{"formula": "Ca3Au2", "sg": "P-3m1", "xc": "r²SCAN+SOC", "density of states within about 0.2 eV of the Fermi level [states/eV per atom]": 0.626}
{"formula": "LaNi3Cu2", "sg": "P6/mmm", "case": "+1.2% biaxial strain in the (0001) plane", "xc": "PET-OMat-S (machine-learned potential)", "remark": "without LO-TO splitting", "highest zone-center phonon frequency [cm-1]": 285}